Calculated properties

At the LC-ωPBE level, chalcopyrite copper aluminum selenide (space group I4̄2d) (+2.25% uniaxial strain along [110], other dimensions held) shows a lowest optical phonon frequency at Γ (imaginary shown as negative) of 67.84 cm^-1. At the rigid-ion Morse (force field) level, MgSc₂O₄ (space group Cmcm) shows a lowest optical phonon frequency at Γ (imaginary shown as negative) of -25.68 cm^-1.